DFT results

monoclinic ZrO2 (P21/c), As on O's site, charge 0, spin 1/2, on the O site with 3 Zr at a mean 2.09 Å, about C1 symmetry, nucleus: O with 4 Zr at 2.18 to 2.27 Å, 2.81 Å from the atom with the most spin | r2SCAN on HSE06 geometries (remark: this charge is never the stable one) | ¹⁷O nuclear quadrupole coupling e²Qq/h: -0.58 MHz | N↑ − N↓ in the atom's Voronoi cell: 0.077 electrons
bixbyite In2O3 (Ia-3), Cu on In's site, charge -1, spin 1/2, on the In site with 6 O at a mean 2.19 Å, about C2 symmetry, nucleus: O with 3 In at 2.07 to 2.14 Å, 2.43 Å from the atom with the most spin, mean of 2 alike | r2SCAN on HSE06 geometries (remark: the sign means little, as η is near 1) | ¹⁷O nuclear quadrupole coupling e²Qq/h: 2.39 MHz
monoclinic InGaZnO4 (P2/m), Hf-O pair (Hf_In–O_i), Ga and Zn ordered in rows, charge +2, spin 1/2, on the In site with 6 O at a mean 2.19 Å, about Cs symmetry, nucleus: O with 1 O at 1.32 Å, 1 Ga at 2.22 Å and 1 Hf at 2.30 Å, part of the defect and with the most spin | HSE06 (remark: the sign means little, as η is near 1) | ¹⁷O nuclear quadrupole coupling e²Qq/h: 13.4 MHz | η: 0.94
monoclinic HfO2 (P21/c), vacancy of O, charge -1, spin 1/2, on the O site with 4 Hf at a mean 2.20 Å, about C1 symmetry, nucleus: O with 3 Hf at 2.04 to 2.12 Å, 5.14 Å from the atom with the most spin | r2SCAN on HSE06 geometries | ¹⁷O nuclear quadrupole coupling e²Qq/h: -0.79 MHz | N↑ − N↓ in the atom's Voronoi cell: 0.006 electrons
rutile TiO2 (P42/mnm), Al-vacancy pair (Al_Ti–V_O), charge +2, spin 1/2, about C1 symmetry, nucleus: O with 2 Ti at 1.89 to 2.07 Å and 1 Al at 1.90 Å, 2.57 Å from the atom with the most spin | r2SCAN on HSE06 geometries | ¹⁷O nuclear quadrupole coupling e²Qq/h: -1.88 MHz | N↑ − N↓ in the atom's Voronoi cell: 0.050 electrons
low quartz (SiO2), Ge-N pair (Ge_Si–N_O), charge 0, spin 1/2, about C1 symmetry, nucleus: O with 2 Si at 1.60 to 1.61 Å, 2.66 Å from the atom with the most spin | r2SCAN on HSE06 geometries | ¹⁷O nuclear quadrupole coupling e²Qq/h: -5.01 MHz | N↑ − N↓ in the atom's Voronoi cell: 0.007 electrons
α-Al2O3, Ge-vacancy pair (Ge_Al–V_O), charge 0, spin 1/2, about C1 symmetry, nucleus: O with 3 Al at 1.84 to 1.97 Å and 1 Ge at 1.95 Å, 1.95 Å from the atom with the most spin | HSE06 (remark: the sign means little, as η is near 1) | ¹⁷O nuclear quadrupole coupling e²Qq/h: 2.31 MHz | η: 0.94
zincite (ZnO), Cu-F pair (Cu_Zn–F_O), charge +1, spin 1/2, about Cs symmetry, nucleus: O with 1 Cu at 1.87 Å and 3 Zn at 1.97 to 2.01 Å, 1.87 Å from the atom with the most spin, mean of 2 alike | r2SCAN on HSE06 geometries | ¹⁷O nuclear quadrupole coupling e²Qq/h: -1.38 MHz | N↑ − N↓ in the atom's Voronoi cell: 0.084 electrons
MgO (Fm-3m), interstitial O, charge +1, spin 1/2, about C2h symmetry, nucleus: O with 1 O at 1.32 Å and 3 Mg at 1.95 to 2.12 Å, part of the defect and with the most spin, mean of 2 alike | DD-PBE0 on HSE06 geometries (remark: the sign means little, as η is near 1) | ¹⁷O nuclear quadrupole coupling e²Qq/h: 15.1 MHz
diamond cubic Si, N-O pair (N_i–O_i), charge 0, spin 1/2, about Cs symmetry, nucleus: O with 2 Si at 1.64 to 1.66 Å, part of the defect, 2.87 Å from the atom with the most spin | r2SCAN on HSE06 geometries (remark: this charge is never the stable one) | ¹⁷O nuclear quadrupole coupling e²Qq/h: -4.72 MHz | N↑ − N↓ in the atom's Voronoi cell: 0.014 electrons
monoclinic HfZrO4 (Pc), interstitial O (O_i), polar orthorhombic phase, Hf and Zr in alternate (001) planes, charge +1, spin 1/2, about C1 symmetry, nucleus: O with 1 O at 1.31 Å, 1 Hf at 2.14 Å and 1 Zr at 2.21 Å, part of the defect and with the most spin | r2SCAN on HSE06 geometries (remark: this charge is never the stable one; the sign means little, as η is near 1) | ¹⁷O nuclear quadrupole coupling e²Qq/h: -13.2 MHz
beta-Ga2O3, C interstitial (C_i), charge +3, spin 1/2, about Cs symmetry, nucleus: O with 1 C at 1.37 Å and 2 Ga at 1.97 to 2.15 Å, 1.37 Å from the atom with the most spin, mean of 2 alike | r2SCAN on HSE06 geometries (remark: this charge is never the stable one; the sign means little, as η is near 1) | ¹⁷O nuclear quadrupole coupling e²Qq/h: 7.80 MHz
rutile SnO2, substitutional Ga impurity at the Sn site (Ga_Sn), charge +1, spin 1, about C2v symmetry, nucleus: O with 1 Ga at 1.98 Å and 2 Sn at 2.09 Å, 2.8 Å from the atom with the most spin, mean of 2 alike | r2SCAN on HSE06 geometries | ¹⁷O nuclear quadrupole coupling e²Qq/h: 5.54 MHz | N↑ − N↓ in the atom's Voronoi cell: 0.080 electrons
rutile GeO2 (P42/mnm), vacancy of Ge, charge -3, spin 1/2, about C1 symmetry, nucleus: O with 3 Ge at 1.87 to 1.91 Å, 2.65 Å from the atom with the most spin | r2SCAN on HSE06 geometries | ¹⁷O nuclear quadrupole coupling e²Qq/h: 7.29 MHz | N↑ − N↓ in the atom's Voronoi cell: 0.024 electrons
hexagonal La2O3 (P-3m1), substitutional F impurity at the O site (F_O), charge 0, spin 1/2, on the O site with 6 La at a mean 2.73 Å, about C3v symmetry, nucleus: O with 4 La at 2.33 to 2.46 Å, 2.46 Å from the atom with the most spin, mean of 3 alike | DD-PBE0 on HSE06 geometries (remark: this charge is never the stable one; the defect's images may have set the spin's place; the sign means little, as η is near 1) | ¹⁷O nuclear quadrupole coupling e²Qq/h: 1.05 MHz
beta-Si3N4, Mg-O pair (Mg_Si–O_N), charge +1, spin 1, on the N site with 3 Si at a mean 1.74 Å, about C1 symmetry, nucleus: O with 2 Si at 1.68 to 1.71 Å and 1 Mg at 1.94 Å, part of the defect, 3.24 Å from the atom with the most spin | r2SCAN on HSE06 geometries | ¹⁷O nuclear quadrupole coupling e²Qq/h: -5.17 MHz | N↑ − N↓ in the atom's Voronoi cell: 0.001 electrons